DFT results

Calculations on FeRhCoSi in F-43m with HSE12s yield a net spin moment of 1.5 Bohr magnetons per atom.

Calculations on GeHfO3 in P2_1/m with DFT-PBEsol yield a Debye temperature from elastic constants of 365.8 K.

Calculations on Hg4ZnSe4Te in Imm2 with DFT-r2SCAN yield a formation energy of -0.3 eV atom⁻¹.

Calculations on Ta5NbSi2 in P-4m2 with PBEsol+DMFT yield a maximum dynamically screened moment of a d shell in the paramagnetic state of 0.109 μB, a maximum equal-time d-shell moment of 1.715 μB and an effective mass enhancement of 1.017.